Calculated properties

According to r²SCAN+rVV10, PdBr2 [C2/c] has a theoretical density of 5.50 g/cm³, an energy relative to the most stable decomposition products of 21 meV per atom and an atomisation energy per atom of 2.85 eV atom⁻¹. In the lab, PdBr2 (P21/c) shows a density of 5.17 g/cm³ (289 K) and a cohesive energy of 2.47 eV per atom (heats of formation).

According to the free ion's multiplets, Ba2SmTaO6 [R-3] has a theoretical free-ion effective moment per f ion at 300 K of 1.6 μ_B.